DFT results

compound	space group	method	net magnetization [Bohr magnetons per atom]
Li2BaSiS4	I-42m	r2SCAN0	0.00
TcTa₇La₄Rb₄O₂₈	Cm, no. 8	r2SCANh	0.00
Rh₂Ni₁₀Y₃La₂	Imm2, no. 44	PBEsol	0.00
CuY₂LuO₆	Cmme, no. 67	r²SCAN	0.00
y-Y₂Si₂O₇	-	r²SCAN	0.00
rutile TiO₂	-	r²SCAN	0.00
NiCo₃	Pmma, no. 51	r²SCAN	1.52
Ni2ZrSb	Fm-3m	r²SCAN	0.00
Ni2Pd4Pt3	I4/mmm	r²SCAN	0.52
AlNi₂La₂	Immm, no. 71	r²SCAN	0.00
AuHf	P4/nmm, no. 129	PBEsol	0.00
Rh₃Ga₅Bi₄O₁₈	P2, no. 3	r²SCAN	0.00
filled skutterudite Ir₄BaAs₁₂	-	r2SCAN+rVV10	0.00
AlGa₂Y	P-3m1, no. 164	r²SCAN	0.00
La7ThTa7SiO32	P1	PBEsol	0.00
W3Re2C4	P63/mmc	r²SCAN	0.00